F6K2MgZn (P4/mmm); HSE06; magnetization M: 0.00 Bohr magnetons per atom
O5Ru2 (C2/c); PBE0; magnetization M: 0.00 Bohr magnetons per atom
BaFe2OS2 (Pmmn); r2SCAN; magnetization M: 0.00 Bohr magnetons per atom
beta-GaHO2; r²SCAN+rVV10; magnetization M: 0.00 Bohr magnetons per atom
RbK3Br4 (Pm-3m); r²SCAN+rVV10; magnetization M: 0.00 Bohr magnetons per atom
C2EuMgO6 (R32); r2SCAN (remark: the magnetic order is undecided); magnetization M: 0.70 Bohr magnetons per atom
hcp Co (P63/mmc); r2SCAN; magnetization M: 1.75 Bohr magnetons per atom [observed: saturation moment per atom 1.71 μB (hcp)]
Ni5Ta3 (P4/mmm); r2SCAN; magnetization M: 0.12 Bohr magnetons per atom